Simulation summary

We ran DFT (r2SCAN) on Er substituting for Ga (ErGa) in ordered Ga₀.₂₅Al₀.₇₅P (No. 215) (an ordered alloy) and found that its Bader charge of the Er atom (defect charge 0) is 1.77 e. When Er substituting for Sc (ErSc) in cubic scandium(III) oxide (on the 24d site with 6 O neighbours at a mean 2.12 Å) is calculated with DFT (r2SCAN), the Bader charge of the Er atom (defect charge 0) is 2.15 e. We ran r2SCAN+rVV10 on Er on Mo's site in 2H-MoSe2 (P63/mmc) (remark: this charge state isn't settled) and found that its Bader charge of the Er atom (defect charge 0) is 1.63 e and its Bader charge of the Er atom (defect charge -1) is 1.61 e. We ran DFT (r2SCAN) on Er substituting for Al (ErAl) in ordered In₀.₅Al₀.₅P (No. 115) and found that its Bader charge of the Er atom (defect charge 0) is 1.77 e. We ran DFT (r2SCAN) on an Er-for-Pb substitution in antiferroelectric lead zirconate (4h lattice site, first shell of 8 O atoms, mean neighbour separation 2.73 Å) and found that its Bader charge of the Er atom (defect charge +1) is 2.23 e and its Bader charge of the Er atom (defect charge -1) is 2.21 e.